Computed values

r2SCAN+rVV10 predicts that Hg11Te12 (Pmm2) has an E_form of -0.10 eV per atom.
r2SCAN predicts that Ir5Y4 (P63/mmc) has an E_form of -0.68 eV per atom.
r2SCAN gives C5GeSi4 (I-4) an E_form of -0.17 eV per atom.
r2SCAN gives AsPZr (P4/nmm) an E_form of -1.00 eV per atom.
r2SCAN+rVV10 gives Cs2N4SnW (I-4) an E_form of -0.48 eV per atom.
r2SCAN gives Ag2Pt7U (C2/m) an E_form of -0.39 eV per atom.
r2SCAN predicts that WIr (P2/m) has an E_form of -0.26 eV per atom.
r2SCAN+rVV10 gives KMoPb12S14 (P1) an E_form of -0.70 eV per atom.
HSE06 predicts that Mg8Mo16O55Po (P1) has an E_form of -2.11 eV per atom.
r2SCAN gives Ag5AlAu4 (P4/m) an E_form of -0.11 eV per atom.
r2SCAN+U gives HO5TiV (P21/c) an E_form of -2.45 eV per atom.
r2SCAN gives Na2O7W2 (Cmce) an E_form of -2.35 eV per atom. Measurements on Na2O7W2 (Cmce) find a formation enthalpy of -2401 kJ/mol.
r2SCAN gives HfPV (Pnma) an E_form of -1.17 eV per atom.
r2SCAN gives Zr6In2C (Fm-3m) an E_form of -0.44 eV per atom.
r2SCAN+rVV10 predicts that CsLi3Si4O10 (C2/m) has an E_form of -2.85 eV per atom.
r2SCAN gives Be2CaN2 (I4/mcm) an E_form of -1.27 eV per atom.
PBEsol gives GeO2Sr (P21/m) an E_form of -2.16 eV per atom.
r2SCAN predicts that B9Pt2Ti4 (P3m1) has an E_form of -0.87 eV per atom.
r2SCAN predicts that BiGaSn2O8 (Immm) has an E_form of -1.61 eV per atom.
r2SCAN gives NiPd11Zr4 (Amm2) an E_form of -0.80 eV per atom.
r2SCAN predicts that filled skutterudite Fe4P12Th has an E_form of -0.60 eV per atom.
r2SCAN predicts that CsCo2Al9 (P6/mmm) has an E_form of -0.25 eV per atom.
r2SCAN gives CoTeSe (Pbca) an E_form of -0.21 eV per atom.
r2SCAN+rVV10 gives Y8MgCd3Se16 (P-4m2) an E_form of -1.82 eV per atom.